Task: estimate the r²SCAN+U result for SrMgFe(PO4)2 [P-1, #2].
Answer: net magnetization 0.00 Bohr magnetons per atom

Task: estimate the r2SCAN result for ZrMnAu4 [P4/mmm, #123].
Answer: net magnetization 0.64 Bohr magnetons per atom

Task: estimate the r2SCAN result for CrFeRh2 [I-4m2].
Answer: net magnetization 0.24 Bohr magnetons per atom

Task: estimate the r2SCAN result for Sc6Mg2C [Fm-3m, #225].
Answer: net magnetization 0.06 Bohr magnetons per atom

Q: What does r2SCAN give for TiFeRuRh [F-43m, #216]?
A: The net magnetization is 1.19 Bohr magnetons per atom.

Task: estimate the r2SCAN result for AgPdF4 [I4/mcm].
Answer: net magnetization 0.17 Bohr magnetons per atom

Task: estimate the r2SCAN result for Fe3Si [P63/mmc].
Answer: net magnetization 1.79 Bohr magnetons per atom
As measured, Fe3Si (D0_3 (AlFe3 type), Fm-3m) has a saturation moment per atom of 1.21 μB (6.5 K).

Task: estimate the r²SCAN+rVV10 result for LiBiNpS4 [Imma, #74].
Answer: net magnetization 0.00 Bohr magnetons per atom

Task: estimate the r2SCAN result for Sr2EuCu2GaO7 [Ima2, #46].
Answer: net magnetization 0.46 Bohr magnetons per atom

Task: estimate the r²SCAN+U result for Rb2NpI5Cl [I4mm, #107].
Answer: net magnetization 0.00 Bohr magnetons per atom

Q: What does r2SCAN give for Cr3Zn2N [P4132, #213]?
A: The net magnetization is 0.50 Bohr magnetons per atom.

Task: estimate the r2SCAN result for Ti5Co4Zn [P4/mmm, #123].
Answer: net magnetization 0.00 Bohr magnetons per atom

Task: estimate the r²SCAN+U+rVV10 result for MnN2F4 [C2/m, #12].
Answer: net magnetization 0.43 Bohr magnetons per atom

Task: estimate the r2SCAN result for Y2Ti2Co15 [R-3m, #166].
Answer: net magnetization 1.12 Bohr magnetons per atom

Q: What does r²SCAN+U+rVV10 give for CdFe2I2Br6 [P-3, #147]?
A: The net magnetization is 0.00 Bohr magnetons per atom.

Q: What does r2SCAN give for MgCo2RhC [P4/mmm, #123]?
A: The net magnetization is 0.00 Bohr magnetons per atom.

Task: estimate the r²SCAN+U result for Sr2YPuO6 [P21/c, #14].
Answer: net magnetization 0.00 Bohr magnetons per atom

Task: estimate the r2SCAN result for Ce3NiPt2InSn2 [Amm2, #38].
Answer: net magnetization 0.00 Bohr magnetons per atom

Task: estimate the r2SCAN result for Y6MgZn2 [Immm, #71].
Answer: net magnetization 0.00 Bohr magnetons per atom

Q: What does r2SCAN give for CoS2 (cobalt disulfide) [Pnma, #62]?
A: The net magnetization is 0.00 Bohr magnetons per atom.
Experimentally, CoS2 (Pa-3) has a saturation moment per atom of 0.28 μB (ground state).

Task: estimate the r2SCAN result for NiCoVS4 [Imma, #74].
Answer: net magnetization 0.22 Bohr magnetons per atom

Task: estimate the r²SCAN+rVV10 result for HfVSe4 [C2/m, #12].
Answer: net magnetization 0.19 Bohr magnetons per atom

Q: What does r²SCAN+U give for Mg2Cr3O8 [P-1]?
A: The net magnetization is 0.46 Bohr magnetons per atom.

Q: What does r²SCAN+U give for Fr2NpF6 [P-3m1, #164]?
A: The net magnetization is 0.33 Bohr magnetons per atom.

Task: estimate the r2SCAN result for Li2CeAlH8 [P-1, #2].
Answer: net magnetization 0.08 Bohr magnetons per atom

Task: estimate the r²SCAN+U result for Na2CeNpCl8 [P-1, #2].
Answer: net magnetization 0.42 Bohr magnetons per atom

Task: estimate the r2SCAN result for Fe4Ni15Pt [P4/mmm, #123].
Answer: net magnetization 1.18 Bohr magnetons per atom

Task: estimate the r2SCAN result for Ti6In2S [P-62m, #189].
Answer: net magnetization 0.00 Bohr magnetons per atom

Task: estimate the r²SCAN+U result for NaLa2CoO6 [P21/c].
Answer: net magnetization 0.00 Bohr magnetons per atom

Q: What does r2SCAN give for Ca2LaRuO6 [P21/c, #14]?
A: The net magnetization is 0.00 Bohr magnetons per atom.

Task: estimate the r²SCAN+rVV10 result for LiTl3Np2Te6 [C2/m, #12].
Answer: net magnetization 0.00 Bohr magnetons per atom

Task: estimate the r²SCAN+U result for NaNiInCl6 [P-31c].
Answer: net magnetization 0.22 Bohr magnetons per atom